DFT results

r2SCAN+rVV10 run on FePd₆Al (space group P4/mmm, no. 123), neutral iron-site vacancy (VFe), 32-atom supercell, referenced to the pure elements (remark: doubtful: it includes the strain energy of another functional's geometry) finished: formation energy = 1.96 eV
MACE-MPA-0 (machine-learned potential) run on Y2GaSnGe (space group Cm) finished: volume = 23.9 Å³/atom
HISS run on SrNi₄Sn₂, (101) thin film, approximately 8 Å thick, with Pd on the outermost Ni sites finished: density of states within about 0.2 eV of the Fermi level = 0.361 states/eV per atom
r2SCAN+SOC run on Ti₂RuAu (space group P4/mmm, no. 123), (110)-oriented surface, 4.3 Å thick film finished: surface energy = 1.78 J/m2
PBEsol run on Sc₅BiTe₄ (space group Immm, no. 71) finished: volume = 24.8 Å³/atom
r2SCAN run on Pd₂AgZn (space group Fm-3m, no. 225), neutral silver on the palladium site (AgPd), supercell of 32 atoms finished: mean outward shift of the defect site's first shell of neighbours = 0.037 Å, largest shift of a host atom = 0.065 Å
HSE06 run on Au₇AgGa₂Sb₂ (space group I4/mmm, no. 139) finished: density of states within about 0.4 eV of the Fermi level = 0.332 states/eV per atom
HSE06 run on TiTaGe (space group I4/mmm, no. 139) finished: density of states within about 0.4 eV of the Fermi level = 0.423 states/eV per atom
PBEsol run on Fe₅Al₄Si (space group P4/mmm, no. 123) finished: density of states within about 0.2 eV of the Fermi level = 1.014 states/eV per atom, spin polarisation near the Fermi level = -56.25 %, shear modulus (Hill average) = 119.5 GPa, Young's modulus (Hill average) = 299.4 GPa, elastic constant C11 = 315.0 GPa, elastic constant C12 = 152.5 GPa
GAM run on YScAs (space group P4/nmm), (101) surface, 14.4 Å film (remark: doubtful: it includes the strain energy of another functional's geometry) finished: surface energy = 1.57 J/m2
r2SCAN run on ordered In₀.₂₅Ga₀.₇₅Se, germanium-on-gallium substitution (GeGa) (site 3 of 3) in a sheet, 1-in-12 replacement finished: lattice constant a = 3.856 Å, lattice constant b = 6.646 Å, height between the outermost atoms = 5.131 Å, mean distance from the doped site to its 4 nearest neighbours = 2.544 Å, change in area per atom = 0.634 %
HSEsol run on Hf₅Ru₄Zn (space group P4/mmm, no. 123) finished: density of states within about 0.2 eV of the Fermi level = 0.123 states/eV per atom
PBEsol run on FeCo₃Ga₂ (space group P4/mmm, no. 123) finished: lattice constant a = 2.840 Å, lattice constant c = 8.435 Å, density = 9.082 g/cm³, mean distance to the nearest neighbour = 2.442 Å, mean distance from Fe to its 8 nearest neighbours = 2.417 Å
HSE06 run on PtAuGa₂ (space group Pmc2₁, no. 26), (110)-oriented surface, 9.3 Å thick film finished: work function = 4.22 eV
HSE06 run on Pt₈Ga (space group I4/mmm, no. 139), iridium-on-platinum substitution (IrPt) (next to 2 Ga and 10 Pt), 1-in-24 replacement (remark: doubtful) finished: substitution energy = 0.51 eV
PBEsol run on ordered BaMg₂In₁.₅Ga₀.₅ (space group C222, no. 21), tin-on-indium substitution (SnIn) (4-fold site), 1-in-9 replacement finished: density of states within about 0.4 eV of the Fermi level = 0.605 states/eV per atom
r2SCAN run on TiCu₃Al₂ (space group P6₃/mmc, no. 194), silicon-on-aluminum substitution (SiAl), 1-in-12 replacement finished: substitution energy = 0.26 eV
PBEsol run on Fe₂Al (space group I4₁/amd, no. 141), (110)-oriented surface, 3.8 Å thick film finished: magnetic moment = 1.48 μB/atom
WC run on LaAuGaAl₂, (100) thin film, approximately 9 Å in thickness, {100}-oriented with respect to the parent tetragonal axes finished: work function = 3.80 eV
r2SCAN+D3(BJ)-ATM run on Sc₅CuZn₄ (space group P4/mmm, no. 123) finished: density of states within about 0.2 eV of the Fermi level = 0.726 states/eV per atom
r2SCAN+D3(BJ) run on SrBi2TiO6 (space group R3), Ge substituting for Bi (6-fold site), 1 in 6 finished: net spin moment of the cell = 1 μB, largest spin moment on one atom = 0.175 μB
r2SCAN run on LiBa₃SrB₃N₆ (space group R-3m, no. 166) finished: calculated band gap = 2.65 eV
LDA run on L12 TiPd₃, zinc-on-palladium substitution (ZnPd), 1-in-24 replacement (remark: doubtful: it includes the strain energy of another functional's geometry) finished: substitution energy = 1.11 eV
HSE06 run on Mg₄MnCd₃S₄Te₄ (space group Cm, no. 8) finished: mean distance from Cd to its 4 nearest neighbours = 2.711 Å, mean distance from Mn to its 4 nearest neighbours = 2.637 Å